Calculated properties

crystal	symmetry	theory	formation energy [eV/atom]
Sc2In3AlN6	Cmmm	PET-OMAD-S (machine-learned potential)	-0.73